Computed values

Compound & Case & Functional & Remark & Classical hole capture barrier at charge 0 from the configuration coordinate diagram [eV] \\
\hline
2H-tungsten diselenide & chlorine dopant on a selenium site (Cl$_{Se}$), net spin 0 μB at charge +1 and 1 μB at charge 0 & HSE06 & such barriers missed their lab check, and real ones can be far lower & 0.73 \\